Relaxed structures from a DFT study of interstitial Ni at the P core of the 30° Shockley partial in InP (F-43m)

They can include metastable forms and reference structures, such as a clean host or a free molecule. Learned potentials proposed many of the starting structures, and made any amorphous part.

The defect in the dipole's cell (In288NiP288, charge -2), relaxed in r2SCAN:
577
Lattice="22.3452 -20.4671 0.9988 21.172 20.4671 -0.9253 0 0 16.707" pbc="T T T"
P 13.032 9.831 -0.386
In 29.923 10.678 -0.373
In 27.566 7.226 -0.264
In 13.049 7.265 -0.317
P 27.532 9.782 -0.271
In 15.46 10.656 -0.266
P 17.919 6.395 -0.212
P 25.16 6.373 -0.197
In 20.335 7.232 -0.185
P 20.304 9.789 -0.205
In 22.717 10.637 -0.209
P 15.479 13.214 -0.244
P 22.716 13.192 -0.173
In 25.126 14.05 -0.222
In 17.905 14.055 -0.174
In 17.989 3.838 -0.136
In 25.229 3.818 -0.134
P 17.972 16.61 -0.082
P 25.151 16.604 -0.14
In 20.4 17.475 -0.07
In 15.772 0.442 0.025
In 22.94 0.408 0.025
P 13.394 -0.418 0.094
In 13.477 -2.975 0.228
In 27.994 -2.985 0.242
P 30.532 -7.216 0.411
In 11.139 -6.396 0.414
P 11.095 -3.849 0.356
P 32.976 -3.735 0.373
In 32.953 -6.313 0.495
P 8.737 -7.246 0.567
In 6.373 -2.973 0.698
In 35.418 -2.922 0.849
P 6.489 -0.436 1.018
In 4.156 0.478 0.951
P 42.974 -0.435 1.081
In 40.582 0.426 1.16
P 35.618 -0.391 1.278
P 4.462 3.016 1.295
In 6.917 3.857 1.487
In 35.939 3.889 1.516
P 6.945 6.417 1.518
P 35.982 6.441 1.547
P 33.534 3.123 1.683
In 9.384 7.229 1.668
In 31.159 7.29 1.682
P 31.141 9.833 1.691
In 11.807 10.688 1.685
P 11.928 2.981 1.802
P 14.271 6.407 1.792
P 28.776 6.382 1.817
P 16.67 9.8 1.833
In 26.325 10.629 1.824
In 14.335 3.848 1.887
In 28.835 3.823 1.885
P 21.541 6.374 1.909
In 16.692 7.241 1.866
In 23.951 7.222 1.891
P 23.916 9.776 1.877
In 19.091 10.641 1.882
P 19.102 13.199 1.917
P 26.311 13.18 1.856
In 21.52 14.052 1.925
P 31.262 -0.457 1.975
P 19.201 2.975 1.97
P 26.437 2.963 1.958
In 21.61 3.818 1.977
P 21.573 16.609 2.015
In 23.989 17.483 1.973
P 24.174 -0.452 2.112
P 9.816 -0.443 2.067
In 19.332 0.421 2.12
In 26.573 0.409 2.073
P 16.931 -0.422 2.15
In 12.158 0.45 2.163
P 19.548 -17.481 2.303
In 21.964 -16.629 2.267
P 19.584 -7.238 2.349
In 21.997 -6.401 2.348
P 14.67 -3.825 2.332
P 21.924 -3.845 2.261
In 17.07 -2.977 2.267
In 24.339 -3.004 2.278
In 33.506 0.658 2.328
P 22.022 -14.067 2.355
In 17.214 -13.189 2.397
In 24.442 -13.222 2.384
P 24.456 -10.659 2.401
P 17.209 -10.634 2.413
In 19.619 -9.795 2.381
P 26.859 -7.249 2.411
In 14.739 -6.379 2.402
P 29.231 -3.838 2.365
In 9.888 -2.966 2.443
In 31.651 -2.952 2.398
In 12.371 -9.775 2.515
In 26.873 -9.808 2.468
P 12.334 -7.22 2.511
In 29.28 -6.394 2.48
P 31.739 -10.662 2.596
P 34.168 -7.204 2.612
In 7.543 -6.437 2.683
P 7.54 -3.899 2.74
In 36.604 -6.389 2.832
P 36.659 -3.831 2.919
In 39.109 -3.002 3.012
P 2.996 -0.423 3.056
In 0.605 0.427 3.144
P 39.373 -0.454 3.228
In 7.717 0.422 3.187
In 36.983 0.377 3.344
P 8.109 2.952 3.58
P 37.113 2.96 3.568
In 34.781 7.286 3.643
In 10.581 3.73 3.827
In 32.391 3.983 3.796
P 10.591 6.323 3.776
P 32.358 6.509 3.773
P 13.012 9.794 3.791
In 29.939 10.635 3.799
In 13.008 7.217 3.861
In 27.567 7.227 3.907
P 27.533 9.777 3.901
In 15.437 10.64 3.911
P 15.457 13.204 3.932
P 15.553 2.976 4.001
P 30.046 2.962 3.958
In 17.969 3.819 4.044
In 25.226 3.813 4.039
P 17.904 6.377 3.965
P 25.163 6.368 3.976
In 20.321 7.22 3.992
P 20.293 9.776 3.971
In 22.708 10.626 3.969
P 22.709 13.181 4.004
In 17.883 14.044 4.007
In 25.121 14.035 3.962
P 25.152 16.589 4.044
In 30.124 0.383 4.104
P 22.825 2.96 4.071
P 17.939 16.602 4.106
In 20.364 17.466 4.112
P 27.734 -0.458 4.198
P 20.569 -0.443 4.201
In 15.68 0.422 4.226
In 22.966 0.406 4.189
In 20.703 -2.995 4.339
P 13.27 -0.428 4.313
P 23.151 -17.48 4.36
In 18.337 -16.63 4.402
In 25.581 -16.627 4.388
In 20.817 -13.218 4.45
P 23.212 -7.256 4.448
In 18.368 -6.391 4.434
P 25.564 -3.859 4.389
P 18.298 -3.837 4.352
In 13.456 -2.98 4.423
In 27.981 -2.999 4.428
P 18.404 -14.065 4.474
P 25.648 -14.063 4.482
P 20.823 -10.656 4.47
In 16.001 -9.787 4.505
In 23.241 -9.817 4.488
P 15.964 -7.236 4.478
In 25.632 -6.416 4.492
P 32.987 -3.727 4.547
In 28.071 -13.21 4.595
P 13.598 -10.635 4.574
P 28.099 -10.645 4.572
P 30.534 -7.217 4.589
In 11.12 -6.361 4.608
P 11.051 -3.792 4.581
In 30.526 -9.791 4.666
P 8.75 -7.293 4.743
In 32.954 -6.309 4.671
In 6.401 -3.059 4.88
In 35.455 -2.967 5.019
In 33.591 0.652 5.124
P 6.547 -0.512 5.165
In 4.181 0.415 5.19
P 42.882 -0.441 5.275
In 40.497 0.428 5.363
P 35.836 -0.468 5.475
P 4.44 2.969 5.481
In 6.877 3.825 5.646
In 35.962 3.898 5.669
P 6.937 6.386 5.692
P 35.985 6.447 5.719
In 9.373 7.205 5.839
P 33.574 3.102 5.856
In 31.154 7.277 5.884
P 31.144 9.811 5.877
In 11.797 10.674 5.859
P 11.852 2.892 5.966
In 28.823 3.82 6.026
P 14.238 6.36 5.968
P 28.769 6.376 5.989
In 16.661 7.212 6.038
P 16.65 9.774 6.005
In 26.317 10.602 6
P 26.299 13.147 6.035
P 19.202 2.968 6.142
P 26.427 2.958 6.131
In 14.273 3.79 6.056
P 21.537 6.364 6.083
In 23.948 7.207 6.064
P 23.907 9.759 6.052
In 19.072 10.62 6.056
P 19.086 13.177 6.089
In 21.502 14.033 6.099
P 31.469 -0.385 6.18
In 21.611 3.81 6.152
P 21.546 16.588 6.182
In 23.96 17.458 6.152
P 24.151 -0.458 6.298
P 16.966 -0.437 6.284
In 19.357 0.415 6.273
In 26.539 0.406 6.271
P 21.92 -3.849 6.442
In 17.082 -2.99 6.434
P 19.529 -17.48 6.485
In 21.951 -16.627 6.459
P 22.019 -14.065 6.538
P 19.58 -7.241 6.528
In 21.993 -6.405 6.528
P 14.692 -3.852 6.491
P 29.256 -3.82 6.54
In 24.333 -3.008 6.459
In 12.042 0.36 6.452
In 17.217 -13.187 6.57
In 24.445 -13.228 6.579
P 24.459 -10.664 6.585
P 17.206 -10.633 6.592
In 19.616 -9.797 6.559
P 12.359 -7.283 6.644
P 26.87 -7.259 6.595
In 14.749 -6.403 6.571
In 31.679 -2.909 6.575
In 12.382 -9.825 6.67
In 26.884 -9.828 6.664
In 29.288 -6.383 6.658
P 31.732 -10.683 6.77
P 34.159 -7.217 6.787
In 9.925 -3.096 6.794
In 7.544 -6.509 6.856
P 7.55 -3.989 6.915
In 36.593 -6.402 7.021
P 36.639 -3.844 7.126
In 39.078 -2.992 7.2
P 2.932 -0.453 7.232
In 0.569 0.425 7.297
In 7.694 0.389 7.261
P 39.292 -0.439 7.446
P 9.95 -0.664 7.583
In 36.908 0.46 7.597
P 8.112 2.905 7.714
P 37.105 3.015 7.759
In 34.772 7.269 7.824
In 32.373 3.893 7.949
P 10.585 6.314 7.949
In 10.571 3.723 8
P 32.363 6.443 7.95
In 13 7.211 8.037
P 13.008 9.787 7.965
In 29.926 10.599 7.98
P 30.006 2.991 8.126
P 17.9 6.376 8.135
In 27.56 7.2 8.088
P 27.522 9.749 8.079
P 20.28 9.764 8.146
In 15.435 10.627 8.088
In 22.694 10.603 8.143
P 15.459 13.189 8.108
In 25.091 13.989 8.137
In 30.174 0.445 8.21
P 15.556 2.968 8.161
P 22.825 2.955 8.249
In 17.966 3.821 8.21
In 25.228 3.806 8.219
P 25.153 6.357 8.154
In 20.316 7.211 8.164
P 22.681 13.151 8.179
In 17.883 14.036 8.18
P 25.086 16.524 8.216
P 27.78 -0.444 8.347
P 17.942 16.593 8.271
In 20.365 17.458 8.288
P 13.451 -0.472 8.436
P 20.555 -0.444 8.383
In 15.797 0.422 8.377
In 22.952 0.403 8.376
P 23.152 -17.487 8.542
P 18.294 -3.841 8.533
In 20.698 -2.996 8.518
In 25.598 -16.662 8.594
In 18.342 -16.616 8.589
In 20.814 -13.211 8.63
P 20.822 -10.65 8.648
P 23.215 -7.253 8.625
In 18.361 -6.395 8.614
P 25.573 -3.853 8.563
In 13.497 -3.025 8.595
In 27.991 -2.988 8.597
P 18.401 -14.054 8.655
P 25.656 -14.094 8.669
In 15.989 -9.796 8.687
In 23.241 -9.814 8.666
P 15.956 -7.243 8.663
In 25.635 -6.412 8.665
P 32.971 -3.742 8.727
In 28.099 -13.291 8.815
P 28.107 -10.707 8.763
P 13.585 -10.647 8.763
In 30.519 -9.81 8.841
P 30.527 -7.234 8.765
In 11.173 -6.553 8.781
In 32.946 -6.323 8.847
P 11.186 -4.049 8.764
P 8.756 -7.346 8.919
In 6.317 -3.106 8.979
P 6.369 -0.603 9.125
In 35.413 -2.925 9.202
P 42.892 -0.451 9.446
In 4.098 0.362 9.391
In 40.524 0.429 9.517
P 35.618 -0.393 9.631
P 4.458 2.912 9.684
In 6.956 3.593 9.893
In 35.934 3.889 9.873
P 6.969 6.232 9.904
P 35.975 6.441 9.907
P 9.768 -0.605 10.008
P 33.529 3.121 10.041
In 9.364 7.187 10.015
In 31.156 7.273 10.047
In 11.795 10.672 10.033
P 11.885 2.938 10.135
P 14.258 6.381 10.138
P 31.138 9.811 10.067
In 14.299 3.813 10.219
In 28.834 3.815 10.24
P 28.771 6.371 10.174
In 16.678 7.223 10.214
In 23.945 7.205 10.243
P 16.659 9.783 10.185
P 23.903 9.754 10.228
In 19.078 10.625 10.234
In 26.313 10.594 10.175
P 26.3 13.133 10.204
P 31.261 -0.459 10.331
P 19.199 2.97 10.312
P 26.434 2.958 10.313
In 21.607 3.812 10.325
P 21.534 6.364 10.258
P 19.084 13.181 10.269
In 21.5 14.03 10.276
In 23.956 17.445 10.33
In 12.086 0.376 10.42
In 26.573 0.405 10.429
P 21.54 16.583 10.366
P 24.174 -0.452 10.471
P 16.98 -0.436 10.485
In 19.364 0.42 10.468
In 21.953 -16.627 10.638
P 21.923 -3.845 10.618
In 17.091 -2.989 10.622
In 24.337 -3.003 10.632
P 19.535 -17.481 10.663
P 22.017 -14.066 10.714
In 19.612 -9.796 10.736
P 19.579 -7.239 10.707
In 21.992 -6.401 10.703
P 14.703 -3.852 10.693
P 29.228 -3.846 10.718
In 9.892 -3.06 10.741
Ni 7.76 -0.516 10.742
In 33.507 0.655 10.685
In 17.207 -13.19 10.753
In 24.444 -13.236 10.751
P 24.455 -10.671 10.759
P 17.202 -10.635 10.772
In 26.882 -9.839 10.829
P 26.86 -7.273 10.767
In 14.751 -6.403 10.76
In 29.276 -6.403 10.832
In 31.648 -2.956 10.752
P 31.729 -10.695 10.945
In 12.384 -9.843 10.88
P 12.371 -7.307 10.883
P 34.16 -7.218 10.963
In 7.543 -6.513 11.011
P 7.54 -4.008 11.018
In 36.595 -6.397 11.185
P 36.651 -3.838 11.274
In 39.1 -3.007 11.371
P 2.873 -0.47 11.442
In 0.531 0.428 11.491
P 39.359 -0.458 11.601
In 36.974 0.375 11.708
P 37.105 2.96 11.926
In 34.781 7.281 12.014
P 8.312 2.968 12.083
P 10.645 6.413 12.13
P 32.356 6.509 12.141
P 13.032 9.832 12.142
In 10.706 3.856 12.205
In 32.389 3.983 12.157
In 13.056 7.269 12.21
In 29.931 10.645 12.168
P 15.558 2.986 12.336
P 30.044 2.961 12.317
P 17.909 6.381 12.313
P 25.161 6.367 12.331
In 20.325 7.219 12.342
In 27.566 7.224 12.265
P 20.294 9.774 12.323
P 27.53 9.774 12.259
In 22.707 10.619 12.32
In 15.456 10.662 12.264
P 15.465 13.22 12.286
In 25.117 14.02 12.301
P 22.822 2.962 12.423
In 17.974 3.823 12.385
In 25.224 3.813 12.394
P 22.705 13.171 12.352
In 17.892 14.052 12.362
P 25.156 16.561 12.377
In 15.713 0.432 12.52
In 22.966 0.409 12.549
In 30.122 0.383 12.46
P 17.945 16.607 12.464
In 20.371 17.466 12.47
P 27.733 -0.458 12.555
P 13.317 -0.432 12.551
P 20.57 -0.439 12.566
P 23.159 -17.485 12.718
P 25.562 -3.857 12.741
P 18.303 -3.836 12.719
In 20.707 -2.992 12.698
P 6.53 -0.572 12.665
In 8.813 0.509 12.689
In 25.611 -16.658 12.761
In 18.327 -16.628 12.759
P 18.397 -14.064 12.83
P 25.659 -14.089 12.841
In 20.809 -13.215 12.805
P 20.818 -10.653 12.825
In 23.235 -9.812 12.836
P 23.21 -7.253 12.8
P 15.966 -7.237 12.848
In 18.369 -6.39 12.795
In 25.63 -6.414 12.836
In 13.461 -2.985 12.754
In 27.98 -3 12.781
P 28.111 -10.704 12.924
In 15.999 -9.788 12.869
P 30.532 -7.229 12.938
In 11.127 -6.415 12.936
P 11.081 -3.865 12.862
P 32.985 -3.73 12.9
In 28.106 -13.289 12.953
P 13.599 -10.643 12.963
In 30.523 -9.805 13.013
In 32.951 -6.314 13.022
P 8.736 -7.282 13.118
In 6.389 -3.028 13.092
In 35.453 -2.969 13.375
In 4.328 0.399 13.403
In 33.591 0.65 13.483
P 42.879 -0.443 13.655
In 40.497 0.427 13.734
P 35.835 -0.471 13.84
P 4.522 2.951 13.84
In 35.961 3.897 14.029
In 6.978 3.766 14.079
P 6.971 6.353 14.084
P 35.987 6.446 14.086
P 33.574 3.1 14.213
In 9.389 7.231 14.196
In 31.152 7.298 14.246
P 31.14 9.837 14.249
In 11.807 10.691 14.212
P 11.951 2.993 14.341
P 14.284 6.417 14.321
P 28.77 6.385 14.348
In 28.823 3.827 14.382
In 14.356 3.857 14.415
P 21.543 6.374 14.437
In 16.703 7.248 14.393
In 23.954 7.221 14.419
P 16.676 9.806 14.359
P 23.919 9.776 14.406
In 19.097 10.643 14.411
In 26.328 10.629 14.355
P 19.109 13.199 14.443
P 26.312 13.179 14.385
In 21.527 14.053 14.448
P 31.468 -0.385 14.535
P 19.202 2.978 14.492
P 26.427 2.964 14.486
In 21.612 3.818 14.505
P 21.587 16.609 14.534
In 24.008 17.479 14.478
P 16.937 -0.42 14.631
In 19.339 0.423 14.629
In 26.537 0.41 14.627
P 9.914 -0.482 14.705
P 24.149 -0.454 14.658
In 12.248 0.461 14.685
P 19.528 -17.48 14.836
In 21.949 -16.627 14.803
P 14.679 -3.828 14.847
P 21.92 -3.844 14.801
In 17.075 -2.974 14.788
In 24.333 -3.004 14.813
P 22.017 -14.065 14.887
In 17.217 -13.185 14.929
In 24.439 -13.218 14.913
P 24.458 -10.655 14.927
In 19.617 -9.793 14.915
P 26.871 -7.253 14.934
P 19.581 -7.237 14.888
In 14.741 -6.383 14.929
In 21.993 -6.4 14.882
P 29.257 -3.819 14.891
In 31.679 -2.909 14.928
P 17.208 -10.631 14.953
In 12.375 -9.79 15.046
In 26.884 -9.819 14.986
P 12.343 -7.241 15.025
In 29.291 -6.383 15.005
In 9.887 -3.038 14.959
P 31.74 -10.662 15.125
P 34.165 -7.203 15.141
In 7.529 -6.39 15.205
P 7.495 -3.839 15.245
In 36.601 -6.392 15.376
P 36.647 -3.836 15.481
P 3.066 -0.426 15.51
In 39.088 -2.989 15.558
In 0.665 0.425 15.622
P 39.305 -0.438 15.818
In 36.918 0.458 15.958
P 37.111 3.012 16.113
P 8.261 2.969 16.219
In 34.772 7.287 16.183
In 32.375 3.898 16.303
P 10.634 6.401 16.309
P 32.367 6.45 16.302
In 10.677 3.837 16.382
P 15.58 2.995 16.531
P 30.008 2.996 16.48
In 8.576 0.437 16.597
In 30.175 0.449 16.563
P 22.825 2.963 16.604
P 20.537 -0.436 16.742
P 27.782 -0.441 16.699
P 23.173 -17.481 16.877
In 18.346 -16.618 16.941
In 25.607 -16.628 16.892
P 18.284 -3.828 16.89
P 25.576 -3.849 16.914
In 20.692 -2.989 16.874
P 18.406 -14.056 17.008
P 25.655 -14.062 17
In 20.817 -13.21 16.98
P 20.828 -10.65 17
In 15.991 -9.783 17.043
In 23.244 -9.808 17.012
P 15.952 -7.227 17.019
P 23.219 -7.249 16.975
In 18.359 -6.385 16.97
In 25.638 -6.407 17.009
In 28.079 -13.207 17.117
P 13.584 -10.625 17.127
P 28.102 -10.643 17.098
In 30.527 -9.788 17.193
